Simulation summary

a-InGaZnO (In:Ga:Zn = 2:2:1), O atom (bonded to 1 In, 1 Ga and 2 Zn at 1.84 to 2.39 Å), defect-free quenched configuration #4 by LAK on r2SCAN geometries (remark: such values missed their lab check; a learned potential made the glass) => ¹⁷O quadrupolar coupling constant C_Q -2.90 MHz
bare TiN(100), reaction RuO4 → RuO2* + O* + O* (in which further bonds part too), 1.16 nm² cell by RPBE//r2SCAN+rVV10 (remark: r2SCAN+rVV10 missed its lab check on barriers; a higher saddle may lie on the way; other bonds change too) => apparent activation energy relative to the separated reactants -4.19 eV
silanol-terminated SiO2 (α-cristobalite, (101) face) with 4.9 single ≡Si–OH sites per nm², surface O atom (bonded to Si, and to Zr of the adsorbate; 0.3 Å below the adsorbate-free surface's top heavy atom) beside the adsorbed product of the step O-ZrCl3* + H2O → O-ZrCl2(OH)* + HCl (earlier: ZrCl4 binds at O-H and loses Cl as HCl), adsorption density 0.61 nm⁻² by r2SCAN on r2SCAN+rVV10 geometries (remark: the product may have lower forms) => initial-state Bader charge of O (no core hole) -1.45 e, O Bader charge (core-hole state, incl. hole charge) -0.83 e
OH-terminated amorphous HfO2 (6.7 OH nm⁻²), reaction [C6H5N]H* + Hf(OtBu)4 → [C6H5N]Hf(OtBu)3* + tBuOH (Hf(OtBu)4 = tetrakis(tert-butoxo)hafnium) at a full inhibitor layer of aniline (bound by aniline + OH* → C6H6N* + H2O; 4.2 per nm²), in-plane cell area 1.19 nm² by rev-vdW-DF2//r2SCAN+rVV10 (remark: not checked against measurements; from a constrained structure, not a true saddle; one patch of a glass that a learned potential made; the products lie above the transition state) => apparent activation energy relative to the separated reactants 2.23 eV
half-monolayer (2×1) phase of O in triply coordinated sites on Mo(110), Mo atom (bonded to 6 F) of intact adsorbed MoF6, adsorption density 0.89 nm⁻² by r2SCAN ΔSCF on r2SCAN+rVV10 geometries (remark: its lab check passed, but had no case like this; partly dissociated, with a bond stretched by over 18%; at best metastable, as a reacted form is lower; a bond of the surface opens; about the mean of a spin-split line; less sure for a transition metal in a compound) => Mo 3d5/2 core-level binding energy (CLBE, Fermi-level reference, aligned to one measured peak) 229.41 eV, binding energy offset of the molybdenum 3d5/2 photoemission peak from the substrate's own peak 1.51 eV, initial-state component of the Mo 3d5/2 binding energy shift with respect to the substrate line 1.90 eV, final-state relaxation term in BE(Mo 3d5/2) − BE(substrate Mo 3d5/2) -0.39 eV
ZrSi [Cmcm], Zr-on-Si antisite by r2SCAN meta-GGA => defect relaxation volume (192-site supercell) 14.9 Å³, minimum interatomic distance between the defect atom and Si 2.63 Å, Δr(Zr), displacement of the defect atom from the site centre 0.24 Å, Bader charge of the Zr defect atom 0.17 e
wurtzite AlN carrying Zn on the cation sublattice at 8.33% site occupancy and O on the anion sublattice at 8.33% site occupancy, zero stress, single Al44Zn4N44O4 SQS, monodomain state by HSE06 hybrid DFT (remark: not checked against measurements) => elastic stiffness constant C11 380 GPa, elastic stiffness constant C12 135 GPa, elastic stiffness constant C13 108 GPa, elastic stiffness constant C33 366 GPa, elastic stiffness constant C44 113 GPa
cleavage of the In-O bond in In(OH)2(H2O)-OSi(OH)3 (a model cluster for In silicate) by aqueous HF, 3 additional explicit waters, etchant concentration 1 mol/L, via initial coordination of the entering group to the metal by LC-ωPBE-D3(BJ)/SMD//B3LYP-D4 (remark: this method missed its lab check; the metal has fewer neighbors than in many solids, so may react far more easily than its film; the metal may hold too few waters; ωB97M-V's barriers on metals are below measured ones; forms with a further bridge, which can be much lower, were left out) => ΔG‡ at 25 °C (maximum rise in G from the reactants or any prior minimum) 34.1 kJ mol⁻¹, lg(k/s⁻¹) per bond from Eyring theory at 25 °C and c(etchant) = 1 mol/L 6.8